* gaseous CrCpF, name: (cyclopentadienyl)fluorochromium: CCSD(T)//ωB97X-D3(BJ) (remark: not checked against measurements) vertical ionization energy 7.25 eV, adiabatic ionization energy 6.97 eV, vertical electron affinity 0.53 eV, adiabatic electron affinity 0.85 eV, anion vertical detachment energy 1.48 eV
* alpha-Al2O3 (No. 167), Cl_O–Ge_Al center, charge state -1, total spin 1/2, approximate point group C1: r²SCAN on HSE06 geometries net spin on all the Al atoms 0.09 electrons, net spin on all the Cl atoms 0.06 electrons, net spin on all the Ge atoms 0.54 electrons, net spin on all the O atoms 0.31 electrons
* amorphous InGaZnO4 (cooled at 270 K/ps), O atom (bonded to 1 In, 1 Ga and 1 Zn; 3.89 Å from the defect) at an O vacancy with one H 2.3 Å away (charge -1; as H on metal; the missing O was bonded to 2 In and 2 Zn; the metals nearest to the vacant site are Zn at 1.6 Å, In at 1.8 Å, Zn at 1.9 Å, In at 2.3 Å and Ga at 3.4 Å): r2SCAN meta-GGA (remark: such values missed their lab check; a learned potential made the glass; it may ionize in a larger cell; metals trap two of the electrons, and in HSE06 such forms are almost never as stable as charge +1; the sign means little, as η is near 1) quadrupole coupling C_Q of ¹⁷O -4.89 MHz, field-gradient asymmetry η 0.95
* SrF2(111), reaction Sr(CF3COO)2* → Sr vacancy + Sr(CF3COO)2(g) at a top Sr atom (originally bonded to 7 F), cell area 1.29 nm²: ωB97M-V//r²SCAN+rVV10 (remark: not checked against measurements) desorption energy of the etch product 6.05 eV
* α-cristobalite SiO2(101) with 4.9 NH2 per 100 Å², etch step (*O)3SiF + H2O(g) → (*O)2SiF(OH) + *OH (H2O breaking the Si-O back bond), in-plane cell area of 1.63 nm²: r²SCAN+rVV10 (remark: not checked against measurements; the surface is metastable, as it has a lower form) adsorption energy before reaction (negative if bound) -0.52 eV, reaction energy (from the separated reactants to the product) -0.25 eV
* bare β-Ga2O3(010), ordered monolayer of the alcohol C8H18O (R-OH → RO* + H*, R = octyl, H* on a surface anion), 2.91 molecules per nm², 2 per cell: rev-vdW-DF2 (remark: not checked against measurements; the uncoated surface has a lower, rebuilt form; includes a rearrangement of the surface) reaction energy per molecule (from the uncoated surface and the gas, negative if favourable) -2.49 eV, reaction energy per area (from the uncoated surface and the gas, negative if favourable) -7.2 eV/nm²
* amorphous indium-gallium oxide (1:5 In:Ga), Ga atom (bonded to 4 O at 1.82 to 1.89 Å), no defects, quench #5: r2SCAN meta-GGA (remark: such values missed their lab check; a learned potential made the glass) quadrupole coupling C_Q of ⁷¹Ga -18.0 MHz, field-gradient asymmetry η 0.62
* the gas-phase ligand exchange Ta(CH3O)2(CH3)3 + Al(CH3)3 → Ta(CH3O)(CH3)4 + Al(CH3O)(CH3)2: PBE0-D3(BJ)//ωB97X-D3(BJ) (remark: not checked against measurements) reaction enthalpy at 298 K 61.9 kJ/mol